DFT results

formula	space group	method	lowest zone-centre optic mode frequency (negative when imaginary) [1/cm]
tetragonal CuFePb	P4/nmm, #129	PET-OMat-S (machine-learned potential)	59.62